{"formula": "wurtzite ZnO", "sg": "P6₃mc, hexagonal", "case": "Zn-site Pt (Pt_Zn), q = -1, S = 1/2, approximate Cs symmetry", "xc": "DFT-HSE06", "net spin on all the O atoms [electrons]": 0.30, "net spin on all the Pt atoms [electrons]": 0.61, "net spin on all the Zn atoms [electrons]": 0.09}
{"formula": "NH₃-aided breaking of the Si-H bond of SiF₃-H by H2O under aqueous conditions", "case": "3 additional explicit H₂O, etchant at 1 mol L⁻¹, associative reaction path", "xc": "DLPNO-CCSD(T)/CBS//B3LYP-D4 plus ωB97M-V/SMD solvation", "remark": "this method missed its lab check", "Gibbs energy of the reactant complex relative to the separated reactants (25 °C) [kJ/mol]": 36.9, "Gibbs energy of the first intermediate relative to the separated reactants (adduct, 25 °C) [kJ/mol]": -31.7, "Gibbs energy of the second transition state relative to the separated reactants (Si-O forms, 25 °C) [kJ/mol]": 7.2, "Gibbs energy of the second intermediate relative to the separated reactants (adduct, 25 °C) [kJ/mol]": 6.8, "Gibbs energy of the third transition state relative to the separated reactants (Si-H breaks and 3 H transfers, 25 °C) [kJ/mol]": 71.8, "Gibbs energy of the product complex relative to the separated reactants (25 °C) [kJ/mol]": -117.8}
{"formula": "polar o-Hf₀.₅Zr₀.₅O₂ with 12.5% of the cations replaced by Ho and 3.12% of the O sites left vacant as compensation", "case": "zero pressure, one Hf₁₄Zr₁₄Ho₄O₆₂ SQS", "xc": "DFT-PBEsol", "remark": "not checked against measurements", "lattice constant a [Å]": 5.247, "lattice constant b [Å]": 5.072, "lattice constant c [Å]": 5.118}
{"formula": "product complex of the gas-phase protolysis Rh(MeCp)(chd) + N2H4 → Rh(NH2NH)(chd) + MeCpH", "case": "singlet; MeCpH: 1-methylcyclopentadiene, chd: 1,3-cyclohexadiene", "xc": "r2SCAN-D4//ωB97X-D3(BJ)", "remark": "not checked against measurements", "enthalpy at 298 K relative to the separated reactants [kJ/mol]": 66.3}
{"formula": "wurtzite GaN", "case": "Mn–Zn defect pair (Mn_Ga–Zn_Ga), charge 0, spin 3/2, about Cs symmetry, nucleus: Ga with 4 N at 1.94 to 1.95 Å, 3.22 Å from the atom with the most spin, mean of 2 alike", "xc": "DD-PBE0 on HSE06 geometries", "quadrupole coupling eQVzz/h of ⁶⁹Ga [MHz]": 4.53, "net spin on the atom (in its Voronoi cell) [electrons]": 0.013}
{"formula": "single Ru adatom at a B step (with a triangular microfacet) of Ru(0001), with Ta in every third edge site", "xc": "transition-state theory on PBEsol", "remark": "the same calculation in r2SCAN+rVV10 missed its lab check on barriers; the added element's arrangement is assumed", "rate per path of hopping on the terrace (25 °C) [s⁻¹]": 0.13, "rate per path of hopping on the terrace (100 °C) [s⁻¹]": 65, "rate per path of hopping on the terrace (250 °C) [s⁻¹]": 79000, "rate per path of hopping on the terrace (400 °C) [s⁻¹]": 4.1e+06}
{"formula": "In2O3 (Ia-3) with Sb on 3.12% of the In sites (9.5×10²⁰ cm⁻³)", "case": "periodic array of neutral dopants, site beside 6 O, at the undoped r2SCAN lattice, site symmetry -3, no spin-orbit coupling", "xc": "TASK on r2SCAN geometries", "remark": "the same calculation in HSE06 missed its lab check; another form is close in energy, and other methods may prefer it", "calculated change in the band gap (undoped host with as many electrons in jellium) [eV]": -0.107, "rise of the absorption edge (undoped host with as many electrons in jellium) [eV]": 1.535, "optical effective mass (undoped host with as many electrons in jellium) [m_e]": 0.458, "unscreened plasma energy (undoped host with as many electrons in jellium) [eV]": 2.40}
{"formula": "gas-phase dissociative ionization e⁻ + Cu(NMe2) → Cu + NMe2⁺ (rearranged) + 2 e⁻", "xc": "CCSD(T)//ωB97X-D3(BJ)", "remark": "not checked against measurements", "thermochemical threshold energy at 0 K [eV]": 7.83}
{"formula": "interstitial O₂ in amorphous Ga-Zn-O (Ga:Zn = 1:1)", "case": "average over void-adjacent sites, EF = EC, referenced to gas-phase O₂", "xc": "HSE06 (relaxed in HSE06)", "remark": "a learned potential made the glass; not checked against measurements, and a related check on crystals missed; without dispersion", "formation energy (charge 0) [eV]": 0.97, "formation energy (charge -1) [eV]": -0.03, "formation energy (charge -2) [eV]": -0.97}
{"formula": "tetragonal GeO₂", "case": "Al–Al defect pair (Al_Ge–Al_Ge), charge -1, spin 1/2, about Cs symmetry, nucleus: Ge with 6 O at 1.84 to 1.97 Å, 1.97 Å from the atom with the most spin", "xc": "PBEsol on HSE06 geometries", "remark": "the isotropic part lacks core polarization", "isotropic ⁷³Ge hyperfine coupling a [MHz]": 7.86, "axial ⁷³Ge hyperfine coupling b (A∥ = a + 2b) [MHz]": 0.18}
{"formula": "ordered Hf₀.₅Zr₀.₅O₂", "sg": "Pc, monoclinic", "case": "W–vacancy defect pair (W_Hf–V_O), polar orthorhombic phase, Hf and Zr in alternate (001) planes, charge -1, spin 1/2, on the O site with 1 Hf and 2 Zr at a mean 2.11 Å, about C1 symmetry, nucleus: Zr with 6 O at 2.02 to 2.27 Å, 3.1 Å from the atom with the most spin", "xc": "DD-PBE0 on HSE06 geometries", "remark": "hardly checked against measurements for such a metal; this charge is never the stable one; the ground state is unsure; the isotropic part is numerically unsure by about 3 MHz; the isotropic part lacks core polarization", "isotropic ⁹¹Zr hyperfine coupling a [MHz]": 3.25}
{"formula": "the reaction hfac* → CF3C(O)CC(CF3)O* + H* on Al/Cu-terminated η2-CuAl(001) (axes b < c < a)", "case": "hfac: hexafluoroacetylacetonate", "xc": "rev-vdW-DF2", "remark": "this method missed its lab check; a much lower path may exist", "activation barrier from the adsorbed reactant [eV]": 1.77}
{"formula": "Ta₂N", "sg": "P3̄1m, trigonal", "case": "vacancy-mediated Y diffusion, substituting for Ta, as a complex with a vacant Ta site", "xc": "PBEsol on r2SCAN geometries", "remark": "not checked against measurements; activation energies built on it missed their lab check", "migration barrier (within the (001) plane) [eV]": 3.71, "upper bound on the migration barrier (in all three dimensions) [eV]": 4.25, "top of the highest hop in which the guest moves (above the lowest guest-vacancy pair) [eV]": 2.39}
{"formula": "a-InGaZnO₄ surface at a coverage of 6.9 OH/nm²", "case": "loss peak (mostly the symmetric C-H stretch of CH3 bonded to Sn) in the infrared difference spectrum (after less before, reacting groups only, field normal to the surface, 20 cm-1 line width) of the step O-SnMe3* + H2O → O-SnMe2(OH)* + CH4 (earlier: SnMe4 binds at O-H and loses Me as CH4), 1.2 nm² surface cell", "xc": "r2SCAN+rVV10", "remark": "such values missed their lab check in r2SCAN+rVV10; one small patch, and a learned potential made the glass; the product may have lower forms", "harmonic wavenumber [cm-1]": 3019}
{"formula": "AlCo", "sg": "Pm3̄m, cubic", "case": "freestanding NW (wire axis ∥ [100], D = 2.11 nm), 88-atom Al₄₄Co₄₄ repeat unit", "xc": "r2SCAN on rescaled PBEsol geometries", "remark": "another spin state competes", "largest atomic magnetic moment [μB]": 1.71, "lowest atomic magnetic moment (negative if opposed to the largest) [μB]": -0.96, "net sum of the atomic magnetic moments (per 88-atom cell) [μB]": 10.59}
{"formula": "cubic GaAs", "case": "K diffusing interstitially, path: the lowest for long-range travel, charge +1", "xc": "DFT-HSE06", "remark": "the same calculation in r2SCAN missed its lab check", "migration volume (positive if pressure raises the barrier) [Å³]": 3.1, "slope of the migration barrier with tensile biaxial strain in the (001) plane (minimum over orientations) [meV/%]": -50, "slope of the migration barrier with tensile biaxial strain in the (001) plane (maximum over orientations) [meV/%]": 5, "slope of the migration barrier with tensile strain under uniaxial stress along [110] (minimum over orientations) [meV/%]": -97, "slope of the migration barrier with tensile strain under uniaxial stress along [110] (maximum over orientations) [meV/%]": 53}
{"formula": "solid Er(C14H26NO2)3 (C14H26NO2 has SMILES COCCN=C(C=C([O-])C(C)(C)C)C(C)(C)C)", "case": "molecular crystal, space group P21/c, 4 formula units per primitive cell", "xc": "r2SCAN+rVV10//rev-vdW-DF2", "remark": "the same calculation in rev-vdW-DF2 missed its lab check on differences between like compounds", "static sublimation energy (no vibrations) [kJ/mol]": 194.2, "sublimation enthalpy at 298 K (estimated as the static energy minus 2RT) [kJ/mol]": 189.2}
{"formula": "gaseous TaClBr3", "case": "name: tribromochlorotantalum", "xc": "binary-encounter-Bethe (BEB) theory on G0W0 levels//ωB97X-D3(BJ)", "remark": "not checked against measurements", "total electron-impact ionization cross section at 8 eV [Å²]": 0.0879, "total electron-impact ionization cross section at 10 eV [Å²]": 0.339, "total electron-impact ionization cross section at 12 eV [Å²]": 0.949, "total electron-impact ionization cross section at 15 eV [Å²]": 4.39, "total electron-impact ionization cross section at 20 eV [Å²]": 9.84, "total electron-impact ionization cross section at 30 eV [Å²]": 16.2}
{"formula": "an intermediate of the gas-phase protolysis Ta(OH)3Br2 + H2O → Ta(OH)4Br + HBr", "case": "singlet, whose only reacting bonds are the old H-O and the new Ta-O", "xc": "ωB97X-D3(BJ)", "entropy at 298 K and 1 bar relative to the separated reactants [J/(mol K)]": -149.7, "total Hirshfeld charge on the first reactant's atoms [e]": -0.12}
{"formula": "adjacent substitutional niobium (on the molybdenum site) and carbon (on the sulfur site) in free-standing monolayer 2H-MoS₂", "xc": "DFT-HSE06", "remark": "such sites, shapes and spins missed their lab check", "net spin moment (charge +1) [μB]": 0.0, "distance from the Nb atom to its nearest neighbour, C (charge +1) [Å]": 2.17, "Bader charge of the Nb atom (charge +1) [e]": 1.78, "distance from the C atom to its nearest neighbour, Mo (charge +1) [Å]": 1.95, "Bader charge of the C atom (charge +1) [e]": -0.94, "net spin moment (charge 0) [μB]": 1}
{"formula": "Si vacancy near the interface of HfO₂/SiO₂ on Si₀.₅Ge₀.₅(001) pseudomorphically strained to Si", "case": "7.4 Å into the Si0.5Ge0.5 from interface 1, the upper (001) face of Si0.5Ge0.5 against SiO2, at a site bonded to 4 Si, Fermi level at the VBM of Si0.5Ge0.5, against Si", "xc": "HISS", "remark": "one site in one model; the defect moves or rebonds away from this site; its rebonding leaves an atom further out short of a bond; not checked against measurements", "formation energy (charge -2) [eV]": 4.54}
{"formula": "ordered AlSb₀.₇₅As₀.₂₅", "sg": "P4̄3m, cubic", "case": "B interstitial (Bᵢ), atomically ordered alloy, growth limit most favourable to defect formation, boron chemical potential of -0.06 eV measured from the element", "xc": "r2SCAN+rVV10 with HSE06 band edges", "remark": "a lower state may be missing; not checked against measurements", "formation energy with Fermi level at valence band top (charge +2) [eV]": 2.90, "formation energy with Fermi level at valence band top (charge +1) [eV]": 2.78, "formation energy with Fermi level at valence band top (charge 0) [eV]": 3.76, "formation energy with Fermi level at valence band top (charge -1) [eV]": 4.81, "formation energy with Fermi level at valence band top (charge -2) [eV]": 6.53, "formation energy with Fermi level at valence band top (charge -3) [eV]": 8.46}
{"formula": "amorphous In-Zn oxide (In:Zn = 5:1)", "case": "In atom (with a share of the trapped electrons; neighbours O at 2.09, 2.10, 2.12 and 2.22 Å; nearest metal In at 2.90 Å; 1.9 Å from the defect) at an O vacancy (charge 0; the missing O was bonded to 4 In; nearest metals In at 1.9 Å, In at 1.9 Å, In at 2.3 Å, In at 2.4 Å and In at 3.8 Å)", "xc": "DFT-r2SCAN", "remark": "a learned potential made the glass; it may ionize in a larger cell", "gain of s electrons in the atom's sphere (relative to the same atom without the defect)": 0.07}
{"formula": "Si-O bond-breaking step in wet etching of SiO₂ (modeled by the SiF₃-OSiH₃ cluster) by liquid water", "case": "1 further explicit water, in pure water, associative path", "xc": "DLPNO-CCSD(T)/CBS//B3LYP-D4 plus ωB97M-V/SMD solvation", "remark": "this method missed its lab check", "Gibbs energy barrier at 25 °C (largest rise from the reactants or any minimum reached first) [kJ/mol]": 66.1, "log10 of the Eyring rate per bond in s⁻¹ (25 °C, in pure water)": 1.2}
{"formula": "the aqueous cleavage of the Ge-Ge bond of Ge(OH)2F-GeH3 (a cluster model of germanium) by F⁻", "case": "3 further explicit waters, etchant at 1 mol/L, associative path", "xc": "LC-ωPBE-D3(BJ)/SMD//B3LYP-D4", "remark": "this method missed its lab check", "Gibbs energy of the reactant complex relative to the separated reactants (25 °C) [kJ/mol]": 17.5, "Gibbs energy of the first transition state relative to the separated reactants (Ge-O forms and H transfer, 25 °C) [kJ/mol]": 113.8, "Gibbs energy of the first intermediate relative to the separated reactants (adduct, 25 °C) [kJ/mol]": 41.6, "Gibbs energy of the second transition state relative to the separated reactants (Ge-F forms, 25 °C) [kJ/mol]": 118.0, "Gibbs energy of the second intermediate relative to the separated reactants (adduct, 25 °C) [kJ/mol]": 71.3, "Gibbs energy of the third transition state relative to the separated reactants (Ge-Ge breaks, 25 °C) [kJ/mol]": 164.6}
{"formula": "zinc-blende SiGe", "sg": "F-43m", "case": "Ni on Si's site, an ordered alloy, charge -2, spin 1, about C3v symmetry, nucleus: Si with 4 Ge at 2.40 to 2.41 Å, 3.87 Å from the atom with the most spin, mean of 6 alike", "xc": "r2SCAN on HSE06 geometries", "net spin on the atom (in its Voronoi cell) [electrons]": 0.034}
{"formula": "polar orthorhombic (Pca21) HfO2 with Mg on 6.25% of the cation sites and compensating vacancies on 3.12% of the O sites", "case": "(001) film at -2% biaxial strain, one quasi-random Hf30Mg2O62 cell, uniform polarization reversal with oxygen crossing the cation planes, through Pbcm", "xc": "r2SCAN+rVV10", "mean travel of the anions relative to the cations [Å]": 0.734, "effective charge of an anion over its travel [e]": -1.96}
{"formula": "reaction [Co(SO₄)(H₂O)₅]⁺(aq) ⇌ [Co(SO₄)(OH)(H₂O)₄](aq) + H⁺(aq)", "case": "ligand, in any protonation state: sulfate", "xc": "r2SCAN-D4/SMD//B3LYP-D4 with no outer waters and a literature proton hydration energy", "remark": "the same calculation in ωB97M-V/SMD missed its lab check; the method's mean absolute error on like measurements is 4.0 log units", "pKa at 25 °C": -1.3}
{"formula": "interface-adjacent O vacancy for o-HfO₂(100) on a-Al₂O₃", "case": "2.1 Å into orthorhombic HfO₂ from interface 2, site bonded to 3 Hf", "xc": "DFT-r2SCAN", "remark": "one site in one model; the same calculation in HSE06 missed its lab check", "transition level above valence band of orthorhombic HfO2 (+2/+1) [eV]": 2.81, "transition level above valence band of orthorhombic HfO2 (+1/0) [eV]": 3.21, "transition level above valence band of orthorhombic HfO2 (0/-2) [eV]": 4.43}
{"formula": "hydroxylated alpha-Al₂O₃ (11̄02) carrying 4.1 × 10¹⁴ terminal and 4.1 × 10¹⁴ bridging OH per cm²", "case": "gain peak (mostly the antisymmetric C-H stretch of CH3 bonded to Si; the lower in wavenumber of 2 such) in the infrared difference spectrum (after less before, reacting groups only, field normal to the surface, 20 cm-1 line width) of the step O-H* + SiMe3(NMe2) → O-SiMe3* + HNMe2, 1.2 nm² surface cell", "xc": "r2SCAN+rVV10", "remark": "such values missed their lab check in r2SCAN+rVV10; the product may have lower forms", "harmonic wavenumber [cm-1]": 3051}
{"formula": "Si₃₀B₈O₇₂ model of borosilicate glass with four B for every 15 Si", "case": "reaction Si-O + NH3 → Si-NH2 + H-O of one molecule with one Si-O bond, scission of a representative 1.61 Å bond, with 4 O around the attacked silicon and 2 Si subtending 153° at the leaving oxygen", "xc": "PBE0-D3(BJ) on r2SCAN+rVV10 geometries", "remark": "the same calculation in r2SCAN+rVV10 missed its lab check on reaction energies; the glass is a bond-switching model", "reaction energy (from the free gas and the empty glass, negative if favourable) [eV]": 0.87}
{"formula": "product complex of the gas-phase ligand exchange TiH2CpCl + SiH4 → TiH3Cp + SiH3Cl", "case": "singlet state", "xc": "ωB97X-D3(BJ)", "Ti-Cl distance (bond that the reaction breaks) [Å]": 4.10, "Ti-Cl Mayer bond order (bond that the reaction breaks)": 0.04, "Si-H distance (bond that the reaction breaks) [Å]": 1.77, "Si-H Mayer bond order (bond that the reaction breaks)": 0.44, "Ti-H distance (bond that the reaction forms) [Å]": 1.77, "Ti-H Mayer bond order (bond that the reaction forms)": 0.48}